Calculated properties

monoclinic W2Mo7Pt3 [Pm], Hf_{W} (site 2 of 2), site fraction 1/4
functional: r2SCAN meta-GGA
DOS near E_F (about ±0.4 eV): 0.817 states/eV per atom

TiNb2Sn [P42/mmc], Zr substituting for Nb, 1 in 16
functional: r2SCAN+SOC
DOS near E_F (about ±0.4 eV): 1.172 states/eV per atom

tetragonal Sc2ZrAl5 [I4/mmm], Zr_{i}^{0}, supercell of 32 atoms
functional: MS-B86bl
DOS near E_F (about ±0.4 eV): 0.547 states/eV per atom

WMo2Ge3Si3 [Cm]
functional: HSE06 hybrid DFT
DOS near E_F (about ±0.4 eV): 0.079 states/eV per atom

TiCu3 [P63/mmc], Mn substituting for Cu, 1 in 18
functional: r2SCAN meta-GGA
DOS near E_F (about ±0.4 eV): 0.758 states/eV per atom

Au5Ag6Ga [Immm]
functional: r2SCAN meta-GGA
DOS near E_F (about ±0.4 eV): 0.260 states/eV per atom

rhombohedral Cr2AlC [R-3m], Ga_{Al}, site fraction 1/7
functional: GGA-PBEsol
DOS near E_F (about ±0.4 eV): 0.866 states/eV per atom
total magnetic moment per cell: 9.287 μB
largest local spin magnetic moment μ_spin: 0.628 μB

tetragonal LaIr2GeSi [I4mm], V_{Ir}^{0}, supercell of 25 atoms
functional: r2SCAN+SOC
DOS near E_F (about ±0.4 eV): 0.393 states/eV per atom

TiMoNi2Al4 [Pmm2], neutral Ni-on-Al antisite (next to 6 Al, 4 Mo and 2 Ni), 32-atom cell
functional: HSE06 hybrid DFT
DOS near E_F (about ±0.4 eV): 0.361 states/eV per atom
degree of spin polarisation around E_F: 10.30 %
total magnetic moment per cell: 5.188 μB
largest local spin magnetic moment μ_spin: 0.565 μB

monoclinic Mo4ReS8Se2 [Cm]
functional: HSE03
DOS near E_F (about ±0.4 eV): 0.364 states/eV per atom

monoclinic YSc5S6 [C2/m]
functional: r2SCAN meta-GGA
DOS near E_F (about ±0.4 eV): 0.521 states/eV per atom

L10 AuCu [P4/mmm], Ca substituting for Cu, 1 in 16
functional: r2SCAN+SOC
DOS near E_F (about ±0.4 eV): 0.306 states/eV per atom

orthorhombic Ca2Rh4AlSi3 [C222], In_{Si} (4-fold site), site fraction 1/9
functional: HSE06 hybrid DFT
DOS near E_F (about ±0.4 eV): 0.324 states/eV per atom

hexagonal YV6Sn6 [P6/mmm], Sb_{Sn} (6-fold site), site fraction 1/18
functional: GGA-PBEsol
DOS near E_F (about ±0.4 eV): 0.646 states/eV per atom

monoclinic Be2ZnCdSi4P8 [C2]
functional: GGA-PBEsol
DOS near E_F (about ±0.4 eV): 0.118 states/eV per atom
mixing energy relative to BeZnSi2P4 and BeCdSi2P4 in the Ama2 structure: -0.069 meV/atom

Ta2CS2, vanadium incorporated on the Ta sublattice in a sheet, site fraction 1/14
functional: GGA-PBEsol
DOS near E_F (about ±0.4 eV): 0.271 states/eV per atom